With r2SCAN on HSE06 geometries, we obtain for Zn replacing Ga adjacent to As replacing N (ZnGa–AsN) in wurtzite GaN (charge 0, spin 1/2, about Cs symmetry, nucleus: N with 3 Ga at 1.92 to 1.93 Å and 1 Zn at 1.96 Å, 3.27 Å from the atom with the most spin) (remark: in a test radical the isotropic part was over 25% off the all-electron value) an a_iso(¹⁴N) of 8.11 MHz and a ¹⁴N dipolar HFCC A_dip (A∥ = A_iso + 2A_dip) of 3.80 MHz. With r2SCAN on HSE06 geometries, we obtain for Mo replacing Al (MoAl) in wurtzite AlN (charge +1, spin 1, about C3v symmetry, nucleus: N with 3 Al at 1.91 Å and 1 Mo at 2.06 Å, 2.06 Å from the atom with the most spin) (remark: in a test radical the isotropic part was over 25% off the all-electron value) an a_iso(¹⁴N) of 0.29 MHz and a ¹⁴N dipolar HFCC A_dip (A∥ = A_iso + 2A_dip) of -1.08 MHz. Calculations on C on B's site next to C on B's site in h-BN in P63/mmc (at the measured lattice, charge +1, spin 1/2, about C2v symmetry, nucleus: N with 1 C at 1.39 Å and 2 B at 1.47 to 1.48 Å, 1.39 Å from the atom with the most spin, mean of 2 alike) with PBEsol on HSE06 geometries yield an a_iso(¹⁴N) of -3.13 MHz, a ¹⁴N dipolar HFCC A_dip (A∥ = A_iso + 2A_dip) of 1.71 MHz, a ¹⁴N quadrupole coupling constant e²qQ/h of 2.43 MHz and a spin density integrated over the atom's Voronoi cell of 0.034 electrons. Calculations on the N vacancy adjacent to Hf replacing Si (VN–HfSi) in beta-Si3N4 (charge 0, spin 1/2, on the N site with 3 Si at a mean 1.73 Å, about Cs symmetry, nucleus: N with 3 Si at 1.73 to 1.74 Å, 5.29 Å from the atom with the most spin, mean of 2 alike) with r2SCAN on HSE06 geometries (remark: in a test radical the isotropic part was over 25% off the all-electron value) yield an a_iso(¹⁴N) of 1.82 MHz and a ¹⁴N dipolar HFCC A_dip (A∥ = A_iso + 2A_dip) of 0.18 MHz.